lone Mo adatom on the Mn-alloyed Cu(100) surface, with Mn in 25% of top-layer sites by PBEsol (remark: functionals disagree on its spin; the added element's arrangement is assumed) → energy change on exchange with a surface atom -0.249 eV